Computed values

Task: estimate the r2SCAN shifted to the HSE06 gap result for NaCuPS4 [I4/mcm].
Answer: refractive index at 589 nm (across c) 0.97 and refractive index at 589 nm (along c) 1.13

Task: estimate the r2SCAN+U result for monoclinic lanthanum scandium vanadium oxide (La2ScVO6) [#14].
Answer: electron density of states mass 3.4 m_e, effective density of conduction states at 300 K 1.6e+20 per cm³, distance to the next conduction band of its spin 0.91 eV, hole mass 15 m_e, hole density of states mass 17 m_e and effective density of valence states at 300 K 1.8e+21 per cm³

Q: What does r²SCAN give for Ca3Ag2Al9 [Immm]?
A: The states at the Fermi level per eV per atom of its element (Ca 3d) is 0.23, the states at the Fermi level per eV per atom of its element (Ag 4d) is 0.036 and the states at the Fermi level per eV per atom of its element (Al 3p) is 0.17.

Task: estimate the r²SCAN result for monoclinic tantalum oxide (TaO2) [#14].
Answer: elastic constant (C11) 387 GPa, elastic constant (C12) 212 GPa, elastic constant (C13) 190 GPa, elastic constant (C22) 330 GPa, elastic constant (C23) 190 GPa and elastic constant (C33) 407 GPa